DFT results

the study of a defect (r2SCAN+rVV10, against HSE06's band edges) predicts that H_i in C4N5S3 (P21/c, monoclinic) has an energy of formation of the defect with the Fermi energy at the gap centre, in the growth limit that favours it of 0.23 eV.